First-principles data

| crystal | space group | system | functional | remark | result |
|---|---|---|---|---|---|
| (100)-oriented MgLa<sub>2</sub>Y surface | C2/m | slab thickness = 7.8 Å | DFT-r2SCAN | - | calculated VBM–CBM gap 0.00 eV |
| Zr2Ti2VN5 | R-3m | Sn substituting for Zr, 1 in 8 | OFR2 | doubtful: the cells may differ in a second way, such as a distortion that only some of them made, so their differences needn't come from the stated change | DOS within ~0.4 eV of E<sub>F</sub> 0.448 states/eV per atom |
| MgPd<sub>4</sub>Zn<sub>3</sub> | P4/mmm | neutral Pd<sub>Zn</sub> (site 2 of 3), supercell of 32 atoms | HSE12s | - | DOS within ~0.4 eV of E<sub>F</sub> 0.179 states/eV per atom |
| BaRuO<sub>3</sub> | P6<sub>3</sub>mc | Fe<sub>Ru</sub>, 25% Fe doping | rVV10+U | doubtful: the cells may be in different spin or electronic states, so their differences needn't come from the stated change | DOS within ~0.4 eV of E<sub>F</sub> 0.398 states/eV per atom; spin polarization around the Fermi energy -36.34 %; net spin magnetic moment per cell 5.993 μB; highest spin magnetic moment among all atomic sites 2.351 μB |
| (110)-oriented Zr<sub>4</sub>TiC<sub>5</sub> surface | I4/mmm | slab thickness = 4.6 Å | HISS | - | DOS within ~0.2 eV of E<sub>F</sub> 0.040 states/eV per atom |
| Co<sub>3</sub>Ni<sub>4</sub>Cu | P4mm | - | DFT-HSE06 | doubtful: the cell isn't fully relaxed | DOS within ~0.4 eV of E<sub>F</sub> 0.416 states/eV per atom; spin polarization around the Fermi energy -47.43 %; highest spin magnetic moment among all atomic sites 2.175 μB |
| monoclinic LaTaO<sub>4</sub> | - | Sn<sub>Ta</sub>, 12.5% Sn doping | HISS | - | calculated maximum gap around the Fermi energy 3.122 eV; calculated gap between the highest occupied and lowest unoccupied levels 2.947 eV; net spin magnetic moment per cell 1 μB; highest spin magnetic moment among all atomic sites 0.835 μB |
| (100)-oriented InMnF<sub>3</sub> surface | Ama2 | slab thickness = 4.1 Å | HSEsol | not the ground state | calculated VBM–CBM gap 4.12 eV |
| NbW<sub>3</sub>Se<sub>7</sub>Te | P3m1 | neutral Vac<sub>W</sub> (site 2 of 3), 48-atom supercell, elemental reference states | mBEEF | doubtful: it includes the strain energy of another functional's geometry | formation enthalpy 3.23 eV |
| Co<sub>2</sub>ZrSi<sub>2</sub> | I4/mmm | Cd<sub>Zr</sub>, 1 out of 5 | BEEF-vdW | - | substitution energy 3.57 eV |
| WC-type HfS | P-6m2 | P substituting for S, 1 in 18 | DFT-r2SCAN | - | a 3.398 angstrom; c-axis length 3.437 angstrom; average distance from the dopant site to its 6 nearest neighbors 2.597 angstrom; relative change in volume per atom 0.380 % |
| Li2CaBr4 | C2/m | (110) surface, 4.0 Å film | DFT-PBEsol | - | electron affinity χ 2.58 eV |
| (100)-oriented Cd<sub>2</sub>ZnSeTe<sub>2</sub> surface | Cmc2<sub>1</sub> | slab thickness = 13.2 Å | DFT-r2SCAN | - | surface energy per unit area 0.27 J/m² |
| (10-10)-oriented Y<sub>3</sub>Sb<sub>2</sub>S surface | P-3m1 | slab thickness = 10.8 Å | DFT-PBEsol | - | surface energy per unit area 1.44 J/m² |
| Ca<sub>2</sub>Mn<sub>2</sub>O<sub>2</sub>SSe | P1 | Cu<sub>Mn</sub> (9-fold site), 1 out of 8 | DFT-r2SCAN | - | net spin magnetic moment per cell 4 μB; highest spin magnetic moment among all atomic sites 3.938 μB |
| La2Fe3 | P-3m1 | - | MS-PBEl | - | net magnetization 0.81 μB/atom |
| (001)-oriented Hf<sub>4</sub>AuS<sub>8</sub> surface | F-43m | slab thickness = 10.4 Å | DFT-r2SCAN | doubtful: it includes the strain energy of another functional's geometry | surface energy per unit area 0.39 J/m² |
| Ba3Sr2In4 | P-3m1 | - | r2SCAN+D3(BJ)-ATM | - | ΔE<sub>f</sub> -0.48 eV/atom |
| (010)-oriented Hf<sub>2</sub>CuGe<sub>2</sub> surface | C2/m | slab thickness = 5.7 Å | DFT-PBEsol | - | DOS within ~0.2 eV of E<sub>F</sub> 0.852 states/eV per atom |
| MnFe6CoB4 | Cmm2 | neutral Fe vacancy (next to 4 B, 10 Fe and 1 Mn), 36-atom cell | PBEsol+DMFT | - | largest persistent d-electron local moment in the paramagnet 2.712 μB; largest instantaneous d-electron local moment 3.090 μB |
| Pb2STe | R3m | (11-20) surface, 10.6 Å film | DFT-r2SCAN | - | calculated VBM–CBM gap 1.49 eV |
| La<sub>4</sub>Cu<sub>4</sub>S<sub>7</sub>O | R3m | - | DFT-PBEsol | doubtful | directional harmonic mean hole mass ⟨1/m<sub>h</sub>*⟩⁻¹ 1.972 m0 |
| Ca<sub>8</sub>Zn<sub>6</sub>CdIn | Cmmm | - | DFT-r2SCAN | - | average distance d<sub>avg</sub> from Cd to the 8 nearest atoms 3.235 angstrom |
| MnIr3 | Pm-3m | - | vdW-DF-cx | - | net magnetization 0.52 μB/atom |